{"compound": "adsorbate layer of CH3CH(CH2)CH3 on Al3Ta(110) with Al termination", "system": "periodic surface cell of 1.4 square nanometres", "method": "rev-vdW-DF2", "φ (coverage 5.0 nm⁻²) [eV]": 4.35, "mean atoms-in-molecules (Bader) net charge per adsorbate at 5.0 per square nanometre [e]": -0.68, "φ (coverage 5.7 nm⁻²) [eV]": 4.32, "mean atoms-in-molecules (Bader) net charge per adsorbate at 5.7 per square nanometre [e]": -0.68}
{"compound": "Ru", "space_group": "P6_3/mmc", "system": "O in an interstitial site at an edge ⟨a⟩ dislocation on the basal plane, b = 1/3⟨11-20⟩, line direction ⟨1-100⟩, slip plane (0001), one defect per 9.3 Å of dislocation line", "method": "PBEsol", "remark": "the same calculation in r2SCAN missed its lab check in other metals", "segregation energy to the dislocation, sign chosen so that positive means attraction [eV]": 2.64}
{"compound": "underdense amorphous InGaZnO4 of density 5.24 g/cm³", "system": "Ga atom (bonded to 4 O; 3.75 Å from the defect) at interstitial H (charge +1; as a hydroxyl; nearest metals In at 2.6 Å, In at 2.7 Å, Ga at 3.0 Å, Ga at 3.1 Å and Zn at 3.1 Å)", "method": "LAK on r2SCAN geometries", "remark": "such values missed their lab check; a learned potential made the glass", "gallium-71 quadrupolar coupling C_Q [MHz]": 18.8}
{"compound": "amorphous In-Ga-O with In:Ga = 3:1", "system": "O atom (neighbours Ga at 1.83 Å (which has 4 O), Ga at 1.87 Å (4 O), In at 2.27 Å (6 O); 2.13 Å from the defect) at an O vacancy (charge +2; the missing O was bonded to 1 In and 2 Ga; nearest metals Ga at 2.0 Å, Ga at 2.1 Å, In at 2.2 Å, Ga at 3.2 Å and In at 3.2 Å), broadening of 1 eV, energy axis shifted so the ZnO peak matches experiment", "method": "r2SCAN with a full core hole", "remark": "not checked against measurements; a learned potential made the glass", "O K-edge XAS peak cross-section (1st of 2 peaks) [Mb]": 1.11, "X-ray absorption cross-section σ at the 2nd of 2 O K-edge peaks [Mb]": 0.66}
{"compound": "second transition state in the aqueous cleavage of the Si-N bond of Si(SiH3)(NH2)2-NHSiH3 (a cluster model of silicon-rich nitride) by water", "system": "3 further explicit waters, in pure water, associative path; at this point: H transfer", "method": "B3LYP-D4/C-PCM", "distance between the central Si and the leaving N [Å]": 1.942, "absolute value of the imaginary frequency [1/cm]": 695}
{"compound": "Cu2O(100) with 5.6 bridging OH/nm² (model of native copper oxide)", "system": "reaction Ru(EtCp)2 → C14H17Ru* + H* (by C-H scission, and then H2O leaves to the gas; Ru(EtCp)2 = bis(ethylcyclopentadienyl)ruthenium) at a full inhibitor layer of (dimethylamino)trimethylsilane (bound by SiMe3(NMe2) + H* → SiC3H9* + C2H7N; 2.8 per nm²), less one molecule per cell,, 1.43 nm² periodic slab model", "method": "rev-vdW-DF2//r2SCAN+rVV10", "remark": "not checked against measurements", "reaction energy from the separated reactants to the adsorbed products [eV]": 0.48, "reaction energy between isolated reactants and isolated products [eV]": 1.07}
{"compound": "silanol-terminated SiO2(101) in the α-cristobalite structure, αOH = 4.9 OH/nm² (single silanols only)", "system": "reaction O-Sn(NMe2)3* + O3 → O-Sn(NMe2)2(NMeCH2-OOOH)* (oxidant's insertion; following O-H* + Sn(NMe2)4 → O-Sn(NMe2)3* + HNMe2; the grafted Sn is bonded to one O of the surface), 1.63 nm² simulation cell", "method": "transition-state theory on rev-vdW-DF2//r2SCAN+rVV10", "remark": "not checked against measurements; a higher saddle may lie on the way; a lower path may exist; an electron probably moves on adsorption; one determinant describes ozone poorly; the surface has already gained unpaired spins", "log10[k(100 °C)/s⁻¹], starting from the adsorbed state": 9.4, "log10[k(200 °C)/s⁻¹], starting from the adsorbed state": 10.2, "log10[k(300 °C)/s⁻¹], starting from the adsorbed state": 10.7, "log10[k(400 °C)/s⁻¹], starting from the adsorbed state": 11.1}
{"compound": "CH3CHOH adsorbed on Mo(110) precovered with 5.3 Br per nm²", "system": "1.12 nm² cell", "method": "rev-vdW-DF2", "remark": "the layer rearranges into a higher form than its reference, and a lower one may exist", "internal O-H bond length of the adsorbate [Å]": 0.98}
{"compound": "diamond cubic Si", "space_group": "Fd-3m", "system": "point defect Y_i, charge +2, spin 1/2, about C3v symmetry, nucleus: Si with 4 Si at 2.35 to 2.36 Å, 4.55 Å from the atom with the most spin, mean of 3 alike", "method": "HSE06", "remark": "the isotropic part lacks core polarization", "²⁹Si isotropic hyperfine coupling constant [MHz]": -21.2, "A_dip(²⁹Si) (A∥ = A_iso + 2A_dip) [MHz]": -0.33}
{"compound": "sinoite (Si2N2O)", "system": "V_O-Al_Si pair, charge 0, spin 1/2, about C1 symmetry, nucleus: Si with 1 O at 1.62 Å and 3 N at 1.72 to 1.74 Å, 3.02 Å from the atom with the most spin", "method": "r2SCAN on HSE06 geometries", "remark": "this charge is never the stable one", "net unpaired spin inside the atomic Voronoi polyhedron [electrons]": 0.007}
{"compound": "individual W adatom on Cu(111) at +3% (tensile) in-plane biaxial strain", "method": "r2SCAN+rVV10", "nearest-neighbor Cu distance at the lowest-energy site [Å]": 2.49, "height h at the preferred adsorption site, above the top atom of the clean surface [Å]": 1.92, "atoms-in-molecules (AIM) charge at the lowest-energy site [e]": 0.25, "absolute Hirshfeld spin moment of the adatom at its most stable site [μ_B]": 3.73}
{"compound": "Al1 Ir1", "space_group": "Pm-3m", "system": "unsupported 1.91-nm-thick nanosheet with (110) faces, made, 9-layer slab at 300 K, current in the [001] direction", "method": "PBEsol + non-self-consistent spin-orbit coupling on rescaled r2SCAN geometries", "remark": "not checked against measurements", "ballistic conductance per unit width G/W [G₀/nm]": 11.8, "area-specific ballistic conductance G_bal/A [×10¹⁵ S/m²]": 0.480, "ballistic conductance per unit area relative to bulk": 1.47, "electrical conductivity normalized to the bulk value for the same constant relaxation time": 1.23}
{"compound": "unmodified (10-10) surface of B4-type (wurtzite) ZnO", "system": "reaction Zn* + 2 HCl(g) + CO(g) → Zn vacancy holding 2 H + ZnCl2(CO)(g) at a top Zn atom (originally bonded to 3 O), in-plane supercell area: 1.34 nm2", "method": "RPBE//r2SCAN+rVV10", "remark": "not checked against measurements", "overall ΔE per removed atom [eV]": -1.62}
{"compound": "amorphous Ga-Zn-O with Ga:Zn = 5:1", "system": "Ga atom (neighbours O at 1.85, 1.85, 1.86 and 1.87 Å; nearest metal Ga at 2.75 Å; 4.58 Å from the defect) at an O vacancy (charge +1; the missing O was bonded to 3 Ga; nearest metals Ga at 1.7 Å, Ga at 1.7 Å, Ga at 1.9 Å, Ga at 3.2 Å and Zn at 3.3 Å)", "method": "HSE06 on r2SCAN geometries", "remark": "not checked against measurements; a learned potential made the glass; this method's Ga and In couplings were 30 to 70% too small in two measured radicals; the isotropic part lacks core polarization; this form is never the stable one in HSE06", "⁶⁹Ga isotropic hyperfine coupling constant [MHz]": 74.7, "⁶⁹Ga principal HFCC (smallest in magnitude) [MHz]": 72.2, "intermediate-magnitude ⁶⁹Ga A-tensor principal component [MHz]": 72.4, "⁶⁹Ga hyperfine coupling Azz (largest-magnitude principal value) [MHz]": 79.5}
{"compound": "gaseous Cr(dmp)3", "system": "dmp: 3-dimethylaminopropyl", "method": "PBE0-D3(BJ)", "min. d(Cr-C) (central atom–ligand) [Å]": 2.079, "longest Cr-C bond length, centre to ligand [Å]": 2.082, "min. d(Cr-N) (central atom–ligand) [Å]": 2.465, "longest Cr-N bond length, centre to ligand [Å]": 2.493, "q(Cr) of the central atom, IAO [e]": 1.12, "atoms-in-molecules (AIM) charge of the central Cr atom [e]": 1.40}
{"compound": "reaction of NbBr5 with HCl to form NbBr4Cl and HBr in the gas phase", "method": "transition-state theory with Eckart tunneling on CCSD(T)//ωB97X-D3(BJ)", "remark": "the same calculation in ωB97M-V missed its lab check on rates; its basis overbinds saddles with such heavy atoms, so the barrier is probably too low", "log₁₀[k∞(100 °C)/(cm³ molec⁻¹ s⁻¹)]": -16.6, "log₁₀[k∞(200 °C)/(cm³ molec⁻¹ s⁻¹)]": -15.9, "log₁₀[k∞(300 °C)/(cm³ molec⁻¹ s⁻¹)]": -15.4, "log₁₀[k∞(400 °C)/(cm³ molec⁻¹ s⁻¹)]": -15.0}
{"compound": "a-InGaZnO (In:Ga:Zn = 1:2:1)", "system": "H atom (neighbours Zn at 1.70 Å (which has 3 O), In at 1.95 Å (5 O); nearest O at 2.56 and 2.70 Å) at an O vacancy holding two H (charge +2; as one H on metal and a hydroxyl; the missing O was bonded to 1 In, 2 Ga and 1 Zn; nearest metals Zn at 1.8 Å, In at 2.0 Å, Ga at 2.4 Å, Ga at 2.8 Å and Ga at 3.2 Å)", "method": "r2SCAN", "remark": "such values missed their lab check, which had only other elements; a learned potential made the glass; includes a lasting rearrangement of the glass", "²H quadrupole coupling constant C_Q [MHz]": 0.054, "EFG asymmetry parameter η": 0.31}
{"compound": "gas-phase reaction MoOCl4 → MoOCl3 + Cl", "method": "a collision-limit estimate on PBE0-D3(BJ) with Lindemann falloff", "remark": "not checked against measurements", "log10 of an upper bound on the rate constant in s⁻¹ at 300 °C, in 100 Pa of N2": -2.3}
{"compound": "amorphous In-Ga-Zn oxide (In:Ga:Zn = 2:1:1)", "system": "In atom (neighbours O at 2.14, 2.17, 2.22, 2.26 and 2.31 Å; H at 1.97 Å; nearest metal Zn at 3.02 Å; 1.97 Å from the defect) at an O vacancy holding one H (charge +1; as H on metal; the missing O was bonded to 2 In, 1 Ga and 1 Zn; nearest metals In at 2.1 Å, Zn at 2.2 Å, In at 2.2 Å, Ga at 2.5 Å and Zn at 3.0 Å)", "method": "HSE06 on r2SCAN geometries", "remark": "such values missed their lab check, which had only other elements; a learned potential made the glass", "¹¹⁵In quadrupolar coupling constant C_Q [MHz]": 155, "EFG asymmetry parameter η": 0.87}
{"compound": "Mn at the coincidence interface of Ru(0001) with Ti-terminated TiN(111)", "system": "substituting on the most open Ru site, one solute atom per 1.01 nm², matched at 16:13 surface cells, rotated by 13.9°, TiN strained by 0.3% and 0.3%", "method": "r2SCAN", "remark": "not checked against measurements; an idealized interface, with no sites tried inside the TiN", "segregation energy relative to a substitutional site in bulk Ru (negative = favorable segregation) [eV]": -0.03}
{"compound": "bare (010) surface of NiSi (space group Pnma, b < a and b < c)", "system": "intact adsorbed MeOH, coverage 0.89 × 10¹⁴ cm⁻²", "method": "r2SCAN on r2SCAN+rVV10 geometries", "remark": "the thin slab distorts; the surface is metastable, as it has a lower form", "work function after adsorption [eV]": 4.04}
{"compound": "Ge1 Hf1 Ru1", "space_group": "P-62m", "system": "r2SCAN-optimized geometry", "method": "PBEsol", "(ρ₀λ)_a, constant mean free path [×10⁻¹⁶ Ω m²]": 50.5, "c-axis ρ₀λ figure of merit in the constant-mean-free-path approximation [×10⁻¹⁶ Ω m²]": 7.15, "resistivity-mean free path product ρλ in the constant-λ approximation (from the orientationally averaged conductivity) [×10⁻¹⁶ Ω m²]": 16.7}
{"compound": "interstitial F in amorphous In-Zn oxide (In:Zn = 2:1)", "system": "charge -1, as a fluoride ion, with F bonded to In at 2.10 Å, Zn at 2.22 Å, In at 2.47 Å", "method": "r2SCAN", "remark": "a learned potential made the glass", "highest harmonic frequency from a partial Hessian of the defect atoms only [1/cm]": 418, "q_Bader of that F [e]": -0.81}
{"compound": "(0001) surface of β-Si3N4 covered by 6.0 NH2 and 6.0 NH per nm²", "system": "reaction N-Hf(NEtMe)3* + NH3 → N-Hf(NH2)(NEtMe)2* + HNEtMe (co-reactant's ligand exchange; following N-H* + Hf(NEtMe)4 → N-Hf(NEtMe)3* + HNEtMe; the grafted Hf is bonded to one NH and one NH2 of the surface), 1.50 nm² simulation cell", "method": "transition-state theory on RPBE//r2SCAN+rVV10", "remark": "r2SCAN+rVV10 missed its lab check on barriers", "log10(rate/s⁻¹) per free site from the gas at 1 Torr, 100 °C": -7.2, "log10(rate/s⁻¹) per free site from the gas at 1 Torr, 200 °C": -5.2, "log10(rate/s⁻¹) per free site from the gas at 1 Torr, 300 °C": -3.8, "log10(rate/s⁻¹) per free site from the gas at 1 Torr, 400 °C": -2.9, "log10[k(100 °C)/s⁻¹], starting from the adsorbed state": -1.0, "log10[k(200 °C)/s⁻¹], starting from the adsorbed state": 2.0}
{"compound": "overall reaction WO2Cl2 (g) + 5SiH2I2 (g) → WSi2 (s) + SiCl2 (g) + 2SiO (g) + 10HI (g)", "method": "optB88-vdW//rev-vdW-DF2", "remark": "this method missed its lab check, putting depositions too far uphill", "reaction energy (electronic) [eV]": 9.25, "ΔrG at 200 °C, pi = 1 bar for every gas [eV]": 4.50, "ΔrG at 300 °C, pi = 1 bar for every gas [eV]": 3.62, "ΔrG at 400 °C, pi = 1 bar for every gas [eV]": 2.74}
{"compound": "SiFI3* → SiI3* + F* step on the Si-terminated PtSi(011) slab (axes b < a < c)", "method": "RPBE//rev-vdW-DF2", "remark": "not checked against measurements; a pose with a barely broken bond is lower", "reaction energy with each species adsorbed separately [eV]": -1.47}
{"compound": "amorphous Ga2O3", "system": "O atom (bonded to 3 Ga; 3.88 Å from the defect) at an O vacancy holding two H (charge +2; as one H on metal and a hydroxyl; the missing O was bonded to 3 Ga; nearest metals Ga at 1.8 Å, Ga at 1.9 Å, Ga at 2.4 Å, Ga at 3.1 Å and Ga at 3.5 Å)", "method": "LAK on r2SCAN geometries", "remark": "such values missed their lab check; a learned potential made the glass", "¹⁷O quadrupole coupling C_Q (eQV_zz/h) [MHz]": 5.98}
{"compound": "Ga–As bond cleavage in GaCl2(H2O)-AsH2 (a cluster model of GaAs) by HCl in aqueous solution", "system": "3 additional explicit water molecules, 1 M preassociated etchant, incoming ligand binds to the metal first", "method": "ωB97M-V/SMD//B3LYP-D4", "remark": "this method missed its lab check; in ωB97M-V/SMD it lies below a neighboring minimum, so is no barrier from that side; includes the metal's uptake of water; the metal may hold too few waters", "free energy at 25 °C of the third activated complex (cleavage of the Ga-As bond) with the separated reactants taken as zero [kJ/mol]": -3.6}
{"compound": "Y2O3 in the amorphous state", "system": "reaction Y-O + H2O → Y-OH + H-O of one molecule with one Y-O bond, at one 2.32 Å bond picked for a low transition state, with the attacked Y bonded to 6 O, and the leaving O to 3 Y at angles of 96° and 131° to the bond, before the molecule comes", "method": "r2SCAN+rVV10", "remark": "a learned potential made the glass", "attacked-Y Bader charge [e]": 2.19, "QTAIM charge of the leaving O atom [e]": -1.45}
{"compound": "dissociative step CoCl → Co + Cl with all species adsorbed on Co/Si-terminated CoSi(100)", "method": "r2SCAN+rVV10//rev-vdW-DF2", "remark": "the same calculation in rev-vdW-DF2 missed its lab check; the energy of spin polarization is rev-vdW-DF2's; the slab's lower magnetic state isn't used", "intrinsic activation energy of the surface step, from the adsorbed reactant [eV]": 0.92}
{"compound": "4H-SiC", "space_group": "P63mc", "system": "Mn on C's site, 4H polytype, quasi-cubic (k) C site, charge +2, 3 unpaired electrons, Mn relaxed off the site, like an interstitial beside a vacancy, no free-carrier scattering, 1e20 defects/cm³, averaged over directions", "method": "r2SCAN + T-matrix and Boltzmann transport", "remark": "this method missed its lab check on dopants that give free carriers; the defect's scattering is probably a little low; leaves out scattering by the defect's spin or reorientation", "300 K lattice thermal conductivity with phonon MFPs boundary-limited to 20 nm [W/m-K]": 21.3, "300 K lattice thermal conductivity with phonon MFPs boundary-limited to 100 nm [W/m-K]": 39.1, "300 K lattice thermal conductivity with phonon MFPs boundary-limited to 1000 nm [W/m-K]": 62.5}
{"compound": "O vacancy near the monoclinic-HfO2(001)/amorphous-SiO2 interface", "system": "2.2 Å into the amorphous SiO2 from interface 1, total charge 0, reaction: among the atoms of Si-Si + a free H atom, a step that breaks Si-Si and Si-O and forms Si-H", "method": "RPBE", "remark": "one path at one site in one model; a more direct path may be much lower; not checked against measurements", "energy of the transition state relative to the neutral site alone and a free H atom [eV]": 0.14}